Computed values

Within DD-r2SCAN, a C interstitial defect (Cᵢ) in low quartz (O₂Si) (μ_tot(q = +2) = 0 μB, μ_tot(q = +1) = 1 μB) (remark: the same atoms are lower as another defect; one charge is never the lowest (negative U); one vibration describes it poorly; such values missed their lab check) is found to have a Huang–Rhys factor on the q = +2 potential energy surface, starting from the q = +1 structure of 74, an effective phonon frequency ħΩ for charge state +2 in the +2/+1 configuration coordinate diagram of 59 meV, a Huang–Rhys factor on the q = +1 potential energy surface, starting from the q = +2 structure of 46 and an effective phonon frequency ħΩ for charge state +1 in the +2/+1 configuration coordinate diagram of 48 meV.

A Co interstitial defect (Coᵢ) in monoclinic HfO₂ (μ_tot(q = -1) = 0 μB, μ_tot(q = -2) = 1 μB) was studied in DFT-HSE06 (remark: a lower electronic state was found; one charge is never the lowest (negative U); one vibration describes it poorly; from an extrapolated curve; such values missed their lab check), where its Huang–Rhys factor on the q = -2 potential energy surface, starting from the q = -1 structure equals 87.

Si-site Zn (Zn_{Si}) in β-N₄Si₃ (μ_tot(q = +1) = 1 μB, μ_tot(q = 0) = 2 μB) was studied in HISS (remark: the spin is unsure; a lower electronic state was found; one vibration describes it poorly; from an extrapolated curve; such values missed their lab check), where its Huang–Rhys factor on the q = +1 potential energy surface, starting from the q = 0 structure equals 19.

Within DD-r2SCAN, Ru on Al's site in alpha-Al2O3 (R-3c) (net spin 2 μB at charge -3 and 1 μB at charge -4, in a metastable form at charge -3) (remark: one charge is never the lowest (negative U); an unsure charge correction; one vibration describes it poorly; from an extrapolated curve; such values missed their lab check) is found to have a Huang–Rhys factor on the q = -4 potential energy surface, starting from the q = -3 structure of 45.